First-principles data

3C-SiC (F-43m, No. 216), K-for-Si substitution, q = +1, spin state 2S = 2
functional: HSE06
on-site force constant of K (softest direction): 9.4 eV/Å²
on-site force constant of K (intermediate direction): 9.4 eV/Å²
on-site force constant of K (stiffest direction): 9.8 eV/Å²